{"compound": "pyrite-type rhodium ditelluride", "system": "r2SCAN structure", "method": "r2SCAN+SOC", "specific Sharvin conductance, (001) plane [×10¹⁵ S/m²]": 0.482, "specific Sharvin conductance, (110) plane [×10¹⁵ S/m²]": 0.488, "specific Sharvin conductance, (111) plane [×10¹⁵ S/m²]": 0.476}
{"compound": "IGZO", "space_group": "P2/m, No. 10", "system": "osmium substituting for gallium, with its cations ordered, net spin 2 μB at charge +1 and 3 μB at charge 0", "method": "r2SCAN", "remark": "one charge would lose its carrier to a band", "configuration coordinate displacement ΔQ for the +1/0 transition [amu^½ Å]": 3.16, "ΔR_max between charge states +1 and 0 [Å]": 0.18}
{"compound": "bare W(110)", "system": "reaction Hf(NMe2)4 → Hf(NMe2)3* + NMe2* (Hf(NMe2)4 = tetrakis(dimethylamido)hafnium) at a full inhibitor layer of 1-hexyne (bound by BuCCH → C6H9* + ½ H2; 5.4 per nm²), 1.48 nm² cell, gas at 10 Pa", "method": "transition-state theory on rev-vdW-DF2//r2SCAN+rVV10", "remark": "not checked against measurements; from a constrained structure, not a true saddle; with estimated vibrations", "log10 of the first-order rate constant for reaction of the adsorbed species, in s⁻¹, at 250 °C": -52.5}
{"compound": "a-SiO2 with an OH site density of 4.1 sites/nm²", "system": "reaction O-H* + Si2Cl6 → O-SiCl3* + SiHCl3, 1.45 nm² cell", "method": "optB88-vdW//r2SCAN+rVV10", "remark": "r2SCAN+rVV10 missed its lab check on barriers; a lower path may exist; one patch of a glass that a learned potential made; the slab has a lower form", "ETS − EIS, with the adsorbed state as initial state (IS) [eV]": 1.74, "ETS relative to the separated reactants [eV]": 0.72}
{"compound": "Ta(NH)Br3*-to-Ta(HBr)NBr2* step on an ε-TaN(10-11) slab terminated by N atoms", "method": "RPBE//rev-vdW-DF2", "remark": "this method puts whole depositions too far uphill", "reaction energy with each species adsorbed separately [eV]": 1.34}
{"compound": "β-silicon nitride", "space_group": "P6_3/m, No. 176", "system": "carbon substituting for silicon paired with aluminum substituting for silicon, charge 0, C1 symmetry, local vibrational mode: the highest of 3", "method": "PBEsol at r2SCAN's lattice", "ν_harm [cm^-1]": 1322}
{"compound": "S-covered Ru(0001) at a coverage of 4.0 S atoms/nm², starting from the clean surface", "system": "0.76 nm² cell", "method": "r2SCAN+rVV10", "mean Bader charge before modification of surface Ru bonded to 1 S of the added atoms [e]": -0.06, "post-modification mean Bader charge of surface Ru bound to 1 added S [e]": 0.11, "average initial length of the Ru–Ru back bonds left unbroken by the modification, for surface Ru atoms that bond to 1 added S [Å]": 2.656, "average length of the unbroken Ru–Ru back bonds after surface modification, for surface Ru atoms with 1 added S attached [Å]": 2.673}
{"compound": "CH2C(C)O/Mo(321) adsorption system", "method": "r2SCAN+rVV10//rev-vdW-DF2", "remark": "the same calculation in rev-vdW-DF2 missed its lab check", "ΔEf (vs. CH4(g), H2O(g), H2(g)) [eV]": 1.95}